## Ba₂PtO₄ (Cmmm, #65)
HSE results
density: 6.583 g/cm^3
average distance from each atom to its closest neighbor: 2.231 Å
lattice parameter along the a axis: 7.982 Å
unit-cell parameter b: 10.00 Å
c-axis lattice parameter: 3.373 Å
mean bond length between the Ba site and its 6 nearest neighbours: 2.636 Å

## GaAl₂P₂Sb (I4̄m2, #119), at 1 GPa
r²SCAN results
lattice parameter along the a axis: 4.009 Å
c-axis lattice parameter: 17.07 Å
density: 3.722 g/cm^3
average distance from each atom to its closest neighbor: 2.426 Å
d_min(Al–first shell): 2.391 Å
longest center-to-vertex distance in the Al coordination polyhedron: 2.594 Å

## layered hexagonal MgMoN₂, at 6 GPa
r²SCAN results
bulk modulus B0: 292 GPa

## Mg₂TaN₃ (C2/c, #15)
GGA-PBEsol results
static dielectric constant κ: 22

## ZrPd2Ag (I4/mmm)
MACE-MPA-0 (machine-learned potential) results
modulus of rigidity (Hill average): 58.13 GPa
Hill Young's modulus EH: 154.7 GPa
second-order elastic constant C11: 197.0 GPa
second-order elastic constant C12: 112.7 GPa
second-order elastic constant C13: 133.5 GPa
second-order elastic constant C33: 221.6 GPa

## WTaC₂ (Pmm2, #25)
GGA-PBEsol results
formation enthalpy: -0.2 eV/atom

## NaBaAgSnTeS₃ (P1, #1)
GGA-PBEsol results
average volume per atom: 27 Å³ per atom

## Rb2CdF2Cl2 (I4/mmm), at 6 GPa
DD-RSH-CAM+SOC results
computed lowest direct bandgap: 8.226 eV

## BaRhGeSi₂ (I4mm, #107)
PET-OMat-S (machine-learned potential) results
remark: without LO-TO splitting
highest Γ-point phonon frequency: 293 1/cm

## ScCdSn (Cmcm)
HSEsol results
average volume per atom: 22 Å³ per atom

## scheelite-type SrMoO4 (I41/a), +4.5% biaxial strain in the (100) plane, other dimensions held
r²SCAN results
wavenumber of the lowest-lying optical phonon at the Brillouin zone centre (negative if imaginary): 90.09 1/cm
average ε∞: 3.254
directionally averaged long-wavelength refractive index: 1.804
experimental value: unstrained SrMoO4 (scheelite, I41/a): refractive index = 1.94 (single crystal)

## Cu₂GeTe₃ (Imm2, #44), +2% biaxial strain in the (010) plane, other dimensions held
DFT-LDA results
density of electronic states g(E) within roughly 0.2 eV on either side of the Fermi level: 0.215 states/eV per atom

## La₂NiAs₂ (I4/mmm, #139)
r²SCAN results
formation enthalpy: -1.2 eV/atom

## orthorhombic MoB, +1.6% biaxial strain in the (001) plane, other dimensions held
r²SCAN results
computed bandgap energy: 0.0 eV
experimental value: unstrained MoB (β, Cmcm): band gap = 0 eV (metallic, no gap)

## Cs₃K₂AgSb₂ (R3̄m, #166), -4.5% biaxial strain in the (0001) plane
r²SCAN results
wavenumber of the lowest-lying optical phonon at the Brillouin zone centre (negative if imaginary): 43.09 1/cm

## Ga₂Al₂BN₅ (R3m, #160)
GGA-PBEsol results
mh* (harmonic average over directions): 0.634 m_0

## Cd4ZnSeTe4 (I-4m2), -2.25% biaxial strain in the (001) plane, other dimensions held
r²SCAN0 results
computed lowest direct bandgap: 2.489 eV

## 2H-SiC (P63mc), started as wurtzite
r²SCAN results
second-order elastic constant C33: 577.4 GPa
second-order elastic constant C44: 165.8 GPa
energy relative to the P63mc phase: 3.99 meV atom⁻¹
Poisson's ratio (Hill): 0.157
empirically estimated Vickers hardness: 30.57 GPa
speed of sound (longitudinal, polycrystalline): 12.43 km/s
experimental value: SiC (phase not stated): Poisson's ratio = 0.17 (dense ceramic), hardness = 2500 kgf/mm², longitudinal speed of sound = 12.5 km/s (macroscopically isotropic)

## HfNi2Si2 (I4/mmm), at 5 GPa
HSEsol results
wavenumber of the lowest-lying optical phonon at the Brillouin zone centre (negative if imaginary): 155.2 1/cm

## MgTlBi (F-43m)
GGA-PBEsol results
formation enthalpy: -0.1 eV/atom

## NaAgPbCdCl6 (R3)
r²SCAN results
density: 4.187 g/cm^3
average distance from each atom to its closest neighbor: 2.680 Å
lattice parameter along the a axis: 6.980 Å
c-axis lattice parameter: 18.70 Å
average bond length from Na to its 6 closest atoms: 2.815 Å
average bond length from Ag to its 6 closest atoms: 2.781 Å

## Nb₃MoAl₂C₂ (P3m1, #156)
r²SCAN+SOC results
average volume per atom: 14 Å³ per atom

## HfNbC₂ (R3̄m, #166)
GGA-PBEsol results
basal-plane ρλ: 11.14 10⁻¹⁶ Ω m²
ρ0 × λ (∥ c): 9.837 10⁻¹⁶ Ω m²

## Ga3AlN4 (Amm2)
r²SCAN results
lattice parameter along the a axis: 3.163 Å
unit-cell parameter b: 6.326 Å
c-axis lattice parameter: 8.935 Å
density: 5.427 g/cm^3
average distance from each atom to its closest neighbor: 1.918 Å
d_min(Al–first shell): 1.894 Å

## YAgTe₂ (P2/m, #10)
rMS-RPBEl results
computed bandgap energy: 0.9 eV

## ordered Sr₀.₅Ca₀.₅F₂ (Cmmm, #65)
PET-MAD-S 1.6 (machine-learned potential) results
formation enthalpy: -4.2 eV/atom

## NaScAs₂O₇ (C2, #5)
optB88-vdW results
remark: doubtful: it includes the strain energy of another functional's geometry
formation enthalpy: -2.1 eV/atom

## CoRh₂Ni (I4̄m2, #119)
AM05 results
magnetic moment: 0.7 μ_B/atom

## Gd₃RbK₂S₆ (C2/m, #12)
PBEsol+U results
computed bandgap energy: 1.9 eV

## CsAuCdTe₂ (Cmme, #67)
r²SCAN+rVV10 results
remark: doubtful
conduction-band effective mass: 0.42 m_0

## cubic TiS₂, -1.5% biaxial strain in the (110) plane
r²SCAN results
density: 3.217 g/cm^3
average distance from each atom to its closest neighbor: 2.415 Å
d_min(Ti–first shell): 2.412 Å
longest center-to-vertex distance in the Ti coordination polyhedron: 2.428 Å
strain along the (110) plane normal: 0.896 %
experimental value: unstrained TiS2 (hexagonal, P-3m1): density = 3.22 g/cm³

## WAg2Cu (P4/mmm)
SG4 results
density of electronic states g(E) within roughly 0.2 eV on either side of the Fermi level: 0.587 states/eV per atom